Simulation summary

Formula, Space group, System, Theory, Remark, Result, experiment
rhombohedral ordered Zn0.5Hg0.5Se0.5Te0.5, No. 160, "(11-20) surface plane, 8.6 Å thick film", r²SCAN, -, ionization energy 5.50 eV, -
Zn4HfSnO8, F-43m, -, PBE, -, mean electron effective mass 0.20 m_e, -
orthorhombic Ti3Co2NiSi3 (titanium cobalt nickel silicide), No. 38, "(110) surface plane, 3.5 Å thick film", PBEsol, -, mean distance to the nearest neighbour 2.324 Å; distance between the film's outermost nuclei 2.735 Å; shortest distance between two atoms 2.243 Å, -
Au2S3, Fdd2, "(010) surface, 10.8 Å film", HSE06@PBE, "doubtful: the step to a band edge, which was taken from another method's bands, may not hold here", calculated band gap 1.02 eV, -
rocksalt LiF, -, -, r²SCAN+D3(BJ)-ATM, -, static dielectric constant 8.1, "static permittivity = 9.27 (293 K, at 1 MHz)"
tetragonal AlBN2, No. 115, "substitutional Pb impurity at the Al site, 1 out of 8", LDA, -, calculated widest gap near the Fermi level 2.306 eV; calculated gap between filled and empty levels 0.093 eV, -
Nb8C7N, P-3m1, -, SevenNet-0 (machine-learned potential), -, volume 11.4 Å³/atom, -
monoclinic Na2CuF4 (sodium copper fluoride), No. 14, -, PBEsol, -, largest spin moment on one atom 0.694 μB, -
monoclinic ordered W0.5Mo0.5S1.5Se0.5, No. 6, "2D sheet, 2-layer slab", PBE+D3(BJ), doubtful, ionization energy 5.52 eV, -
trigonal Ti2CN, No. 164, "(10-10) surface plane, 10.4 Å thick film", PBE, -, work function 3.00 eV, -
trigonal YScO3 (yttrium scandium oxide), No. 156, "(11-20) surface plane, 5.3 Å thick film", PBE, -, ionization energy 4.32 eV, -
rhombohedral TiMoC2 (titanium molybdenum carbide), No. 166, "neutral C vacancy, 28-atom supercell", PBE, -, mean outward shift of the defect site's first shell of neighbours 0.119 Å; largest shift of a host atom 0.128 Å, -
monoclinic GaScO3 (gallium scandium oxide), No. 12, -, LDA, doubtful: it includes the strain energy of another functional's geometry, formation energy -3.07 eV/atom, -
trigonal AgSbSeTe, No. 156, "(11-20) surface plane, 4.2 Å thick film", HSE06@PBE, -, electron affinity 3.16 eV, -
monoclinic ordered ZrSi0.5Ge0.5O4, No. 5, "neutral Ge antisite on the Zr site (site 2 of 2), relative to the pure elements, supercell of 24 atoms", SevenNet-0+D3(BJ) (machine-learned potential), -, formation energy 7.09 eV, -
rhombohedral ordered ScAl0.5In0.5O3, No. 146, -, MACE-MPA-0 (machine-learned potential), -, formation energy -3.01 eV/atom, -
monoclinic NbVO5 (niobium vanadium oxide), No. 8, -, SevenNet-l3i5 (machine-learned potential), -, volume 13.8 Å³/atom, -
rhombohedral intermetallic NiCu2Al, No. 166, -, MACE-MPA-0 (machine-learned potential), -, bulk modulus 131 GPa, -
Na2Ti2Sb2O, I4/mmm, "Mg substituting for Na, 1 in 10", r²SCAN+rVV10, doubtful: it includes the strain energy of another functional's geometry, substitution energy 0.50 eV, -
TaVO5, Pnma, "Zr substituting for Ta, 1 in 4", SCAN, doubtful: it includes the strain energy of another functional's geometry, substitution energy 0.88 eV, -
orthorhombic TiNbO4 (titanium niobium oxide), No. 65, "(100) surface plane, 13.1 Å thick film", PBEsol, doubtful: it includes the strain energy of another functional's geometry, surface energy 0.75 J/m2, -
bcc W, -, "(111) surface plane, 4.6 Å thick film", PBE, doubtful, work function 3.55 eV, "work function = 4.6 eV ((111) face, clean substrate before CO adsorption)"
orthorhombic ordered TiSi0.5Ge0.5, No. 65, "(010) surface plane, 6.5 Å thick film", PBEsol, -, surface energy 1.20 J/m2, -
tetragonal LaRu2P2 (lanthanum ruthenium phosphide), No. 139, -, PBEsol, -, formation energy -1.09 eV/atom, -